Calculated properties

compound	space group	method	remark	mean Fermi velocity ⟨vF⟩ [10⁵ m/s]
rhombohedral BaCaAuGa	R3m, no. 160	WC	doubtful	3.481